First-principles data

ωB97M-V//r2SCAN+rVV10 run on amorphous SiO2 with an OH coverage of 4.1 nm⁻², etch step (*O)2SiF(OH) + HF(g) + HF(g) → (*O)2SiF2 + HF(g) + H2O(g) (HF replacing OH, with a second HF as the proton's relay), reactant-state bonds at one Si centre: r(Si–F) = 1.59 Å, r(Si–O) = 1.59/1.61/1.63 Å, cell area = 1.45 nm² (remark: r2SCAN+rVV10 missed its lab check on barriers; one patch of a glass that a learned potential made; one site of one small amorphous model; the reference surface relaxed to a lower form; the surface is metastable, as it has a lower form) finished: activation barrier relative to the adsorbed state = 0.75 eV, energy of the transition state relative to the isolated reactants = -0.25 eV, E_a,rev (from the adsorbed products) = 0.93 eV, maximum energy climb along the path through desorption, from any state to a later one = 0.95 eV
optB88-vdW//r2SCAN+rVV10 run on amorphous Al2O3 with 7.2 OH per nm², reaction O-H* + HfI4 → O-HfI3* + HI, 1.11 nm² cell (remark: r2SCAN+rVV10 missed its lab check on barriers; a higher saddle may lie on the way; a lower path may exist; includes a surface proton's move; one patch of a glass that a learned potential made; other bonds change too; the slab has a lower form) finished: activation energy from the adsorbed state = 0.77 eV
r2SCAN+rVV10 run on H-covered Si(001)-2×1, with its top three layers of Ge, reaction H* + H* → H2(g) (recombinative desorption) with one atom from each of two neighbouring top atoms that aren't dimerised (GeH-H and GeH-H), 2.36 nm² cell (remark: this method missed its lab check on barriers; a lower path may exist) finished: activation energy = 2.17 eV, activation energy of the reverse reaction starting from the adsorbed products = 2.27 eV
HSE06-D3(BJ)//r2SCAN+rVV10 run on amorphous HfO2 with 6.7 OH/nm², reaction [C2H5O]* + MoCl5 → Cl* + [C2H5O]MoCl4 at a full inhibitor layer of ethanol (bound by EtOH + OH* → C2H5O* + H2O; 5.9 per nm²), simulation cell cross-section 1.19 nm² (remark: not checked against measurements; an unconfirmed saddle; its electronic state is in doubt; one patch of a glass that a learned potential made) finished: activation energy from the adsorbed state = 1.10 eV